{"formula": "α-cristobalite SiO₂(101) surface with 4.9 single silanol groups per nm²", "case": "C atom (in C7H17HfN2O2; bonded to 2 H, N and C; one of 2 alike) of the adsorbed product of the step O-Hf(NEtMe)3* + HCOOH → O-Hf(NEtMe)2(O2CH)* + HNEtMe (earlier: Hf(NEtMe)4 binds at O-H and loses NEtMe as HNEtMe), surface coverage 0.61 nm⁻²", "xc": "r²SCAN ΔSCF on r²SCAN+rVV10 geometries", "remark": "its lab check passed, but had no case like this; the product may have lower forms", "core-level C 1s binding energy (from the vacuum level of the adsorbate-free surface, calibrated to one measured line) [eV]": 290.85}
{"formula": "hydroxylated α-Al₂O₃(0001) termination with 15.3 μ-OH/nm²", "case": "C atom (bonded to 3 H and Al; C-Al 1.98 Å; one of 2 alike) of intact adsorbed Al2Me6, surface coverage 0.73 nm⁻²", "xc": "r²SCAN ΔSCF on r²SCAN+rVV10 geometries", "remark": "its lab check passed, but had no case like this; partly dissociated, with a bond stretched by over 18%", "core-level C 1s binding energy (from the vacuum level of the adsorbate-free surface, calibrated to one measured line) [eV]": 287.66}
{"formula": "monoclinic HfO₂(001) after amination, with bridge-bonded NH₂ at 3.8 nm⁻² and bridge-bonded OH at 3.8 nm⁻²", "case": "C atom (bonded to H, N and C; one of 2 alike) of intact adsorbed pyridine, surface coverage 0.95 nm⁻²", "xc": "r²SCAN ΔSCF on r²SCAN+rVV10 geometries", "remark": "its lab check passed, but had no case like this; the surface is metastable, as it has a lower form; less sure, as electrons probably drifted into a level that the hole pulls down", "core-level C 1s binding energy (from the vacuum level of the adsorbate-free surface, calibrated to one measured line) [eV]": 290.59}
{"formula": "β-Si₃N₄(0001) termination carrying 6.0 NH₂ + 6.0 NH per nm²", "case": "C atom (in a molecule with no bond to the surface; bonded to H and 2 C; one of 5 alike) of intact adsorbed SiPh(OMe)3, surface coverage 0.67 nm⁻²", "xc": "r²SCAN ΔSCF on r²SCAN+rVV10 geometries", "remark": "its lab check passed, but had no case like this; less sure, as electrons probably drifted into a level that the hole pulls down", "core-level C 1s binding energy (from the vacuum level of the adsorbate-free surface, calibrated to one measured line) [eV]": 289.40}
{"formula": "clean (010) surface of β-Ga₂O₃", "case": "C atom (in C4H10Al; bonded to 2 H, C and Al) of reacted AlEt3 (split into C4H10Al (on Ga and O) and C2H5 (on Ga)), surface coverage 0.73 nm⁻²", "xc": "r²SCAN ΔSCF on r²SCAN+rVV10 geometries", "remark": "its lab check passed, but had no case like this; the surface is metastable, as it has a lower form; other products may be lower", "core-level C 1s binding energy (from the vacuum level of the adsorbate-free surface, calibrated to one measured line) [eV]": 289.43}
{"formula": "hydroxylated m-ZrO₂(-111) at a bridging OH coverage of 4.5 nm⁻²", "case": "C atom (bonded to 2 H, C and Al; C-C 1.54 Å, C-Al 1.98 Å) of intact adsorbed AlEt3, surface coverage 0.75 nm⁻²", "xc": "PBEsol ΔSCF on r²SCAN+rVV10 geometries", "remark": "its lab check passed, but had no case like this; a bond of the surface opens", "core-level C 1s binding energy (from the vacuum level of the adsorbate-free surface, calibrated to one measured line) [eV]": 287.75}